We ran PBE on $\mathrm{Mo_{Nb}}$ in ordered Ta$_{0.5}$Nb$_{0.5}$C in P$\bar{3}$m1 (1 out of 8) and found that its substitution energy is 1.1 eV. We ran PW91 on Bi substituting for As (next to 4 Ga) in Ga3AlAs4 in Amm2 (1 in 16) (remark: doubtful: it includes the strain energy of another functional's geometry) and found that its substitution energy is 1.2 eV.